Simulation summary

Ti$_6$VRh$_5$ in Cmmm
functional: r2SCAN meta-GGA
interband part of Im ε(ω) at a photon energy of 3 eV: 16
interband part of Im ε(ω) at a photon energy of 5 eV: 12

La4AgSnO in No. 63
functional: r2SCAN meta-GGA
interband part of Im ε(ω) at a photon energy of 0.5 eV: 53
interband part of Im ε(ω) at a photon energy of 0.75 eV: 40
interband part of Im ε(ω) at a photon energy of 1 eV: 27
interband part of Im ε(ω) at a photon energy of 1.25 eV: 26
interband part of Im ε(ω) at a photon energy of 1.5 eV: 21
interband part of Im ε(ω) at a photon energy of 2 eV: 12

Mo$_6$GaGe in Pm$\bar{3}$
functional: r2SCAN meta-GGA
interband part of Im ε(ω) at a photon energy of 3 eV: 25
interband part of Im ε(ω) at a photon energy of 5 eV: 12

LaMgRh$_2$Ga$_2$ in P$\bar{3}$m1
functional: r2SCAN meta-GGA
interband part of Im ε(ω) at a photon energy of 0.5 eV: 46
interband part of Im ε(ω) at a photon energy of 0.75 eV: 38
interband part of Im ε(ω) at a photon energy of 1 eV: 34
interband part of Im ε(ω) at a photon energy of 1.25 eV: 25
interband part of Im ε(ω) at a photon energy of 1.5 eV: 18
interband part of Im ε(ω) at a photon energy of 2 eV: 15

La3YIn in Cmcm
functional: r2SCAN meta-GGA
interband part of Im ε(ω) at a photon energy of 3 eV: 9.4
interband part of Im ε(ω) at a photon energy of 5 eV: 5.1

ZnGaAl in C2/m
functional: r2SCAN meta-GGA
interband part of Im ε(ω) at a photon energy of 3 eV: 11
interband part of Im ε(ω) at a photon energy of 5 eV: 1.9

SrLaBi in I4/mmm
functional: r2SCAN+rVV10
interband part of Im ε(ω) at a photon energy of 3 eV: 15
interband part of Im ε(ω) at a photon energy of 5 eV: 8.1

SnNbS$_2$ in P$\bar{6}$m2
functional: r2SCAN meta-GGA
interband part of Im ε(ω) at a photon energy of 0.5 eV: 16
interband part of Im ε(ω) at a photon energy of 0.75 eV: 4.8
interband part of Im ε(ω) at a photon energy of 1 eV: 11
interband part of Im ε(ω) at a photon energy of 1.25 eV: 16
interband part of Im ε(ω) at a photon energy of 1.5 eV: 13
interband part of Im ε(ω) at a photon energy of 2 eV: 13